Calculated properties

La4 Ru2 Zn1 (R-3m, rhombohedral) | r2SCAN | reflectivity at 450 nm 53 % | reflectivity at 550 nm 49 % | reflectivity at 633 nm 49 % | reflectivity at 650 nm 49 %
Au4 Ge1 Mg5 (P4/mmm, tetragonal) | r2SCAN | reflectivity at 450 nm 83 % | reflectivity at 550 nm 89 % | reflectivity at 633 nm 88 % | reflectivity at 650 nm 88 %
Ga2 Mg1 Pd4 Y1 (R-3m, rhombohedral) | r2SCAN | reflectivity at 450 nm 37 % | reflectivity at 550 nm 55 % | reflectivity at 633 nm 73 % | reflectivity at 650 nm 75 %
Ba2 In1 Sn3 Zn4 (P-4m2, tetragonal) | r2SCAN | reflectivity at 450 nm 59 % | reflectivity at 550 nm 54 % | reflectivity at 633 nm 51 % | reflectivity at 650 nm 51 %
Ge1 In3 Na2 (Cm, monoclinic) | r2SCAN | reflectivity at 450 nm 60 % | reflectivity at 550 nm 55 % | reflectivity at 633 nm 51 % | reflectivity at 650 nm 51 %
Ga1 Ta4 Zn1 (P4/mcc, tetragonal) | r2SCAN | reflectivity at 450 nm 49 % | reflectivity at 550 nm 53 % | reflectivity at 633 nm 53 % | reflectivity at 650 nm 53 %
Sn2 Sr1 Zn2 (P4/nmm, tetragonal) | r2SCAN | reflectivity at 450 nm 58 % | reflectivity at 550 nm 57 % | reflectivity at 633 nm 52 % | reflectivity at 650 nm 51 %
Y6C2NSe3 (C2/m) | r2SCAN | reflectivity at 450 nm 28 % | reflectivity at 550 nm 30 % | reflectivity at 633 nm 29 % | reflectivity at 650 nm 29 %
Ge4 Pd3 Sr2 Zn1 (P-4m2, tetragonal) | r2SCAN | reflectivity at 450 nm 46 % | reflectivity at 550 nm 58 % | reflectivity at 633 nm 64 % | reflectivity at 650 nm 65 %
As1 Cu4 La1 P2 (P4/nmm, tetragonal) | r2SCAN | reflectivity at 450 nm 52 % | reflectivity at 550 nm 51 % | reflectivity at 633 nm 49 % | reflectivity at 650 nm 49 %
ZrAuAl (P63mc) | r2SCAN | reflectivity at 450 nm 55 % | reflectivity at 550 nm 53 % | reflectivity at 633 nm 52 % | reflectivity at 650 nm 53 %
Ca3 Cu2 Mg4 (C2/m, monoclinic) | r2SCAN | reflectivity at 450 nm 71 % | reflectivity at 550 nm 78 % | reflectivity at 633 nm 79 % | reflectivity at 650 nm 79 %